Calculated properties

Formula	Symmetry	Case	Functional	Bader charge of Sc (ground state) [e]
wurtzite aluminium nitride	P63mc	silicon–scandium defect pair (Si_Al–Sc_Al), charge -1, atom: Sc with 4 N at 2.05 to 2.16 Å and 1 Si at 2.59 Å, part of the defect	r2SCAN	1.73